compound  case  functional  remark  common logarithm of the uptake rate on the bare SiGe surface normalized to that on SiO$_{2}$ (lower limit, 500 °C)  common logarithm of the uptake rate on the bare SiGe surface normalized to that on SiO$_{2}$ (lower limit, 600 °C)  upper bound on log10 of the uptake rate ratio of bare SiGe to SiO$_{2}$ at 500 °C  upper bound on log10 of the uptake rate ratio of bare SiGe to SiO$_{2}$ at 600 °C
bare Si0.5Ge0.5(100), with buckled dimers (p(2×2)) versus amorphous SiO2 with 4.1 OH per nm²  initial uptake of SiH4 with no inhibitor, precursor at 10 Pa  transition-state theory on optB88-vdW//r2SCAN+rVV10 (no better than guessing on published processes)  r2SCAN+rVV10 missed its lab check on sticking probabilities; first steps on ideal surfaces, not a film's selectivity; one patch of a glass that a learned potential made; the limits are for a further step that takes 1 s or no time; the slab has a lower form; this approach missed its lab check on selectivity  5.2  3.3  6.3  5.6